Simulation summary

Formula; Symmetry; Functional; Heat of formation [eV per atom]
TaNb₂Fe₈Al; P3m1; r2SCAN meta-GGA; -0.1
CuSnF₅; C2/c; r2SCAN meta-GGA; -2.2